DFT results

crystal; space group; method; perceptual lightness L*; a* value; CIE 1976 b* coordinate; C*ab
Ni4ZrP2; P42/mnm; DFT (r2SCAN); 72; 2; 1; 2